First-principles data

Within RPBE//rev-vdW-DF2, cyclo-CCCH<sub>2</sub>CH<sub>2</sub>CCH(O)CH<sub>2</sub>CH<sub>2</sub> adsorbed on Ir(100) (remark: the same calculation in rev-vdW-DF2 missed its lab check) is found to have an E<sub>f</sub> [H<sub>2</sub>O(g)/CH<sub>4</sub>(g)/H<sub>2</sub>(g) reference] of 9.58 eV.

Within r2SCAN on HSE06 geometries, a complex of titanium on the hafnium site and fluorine on the oxygen site in hafnon (HfSiO<sub>4</sub>) (charge -1, spin 1, about Cs symmetry, nucleus: Si with 4 O at 1.60 to 1.63 Å, 3.51 Å from the atom with the most spin) is found to have a Voronoi atomic spin population ρ of 0.006 electrons.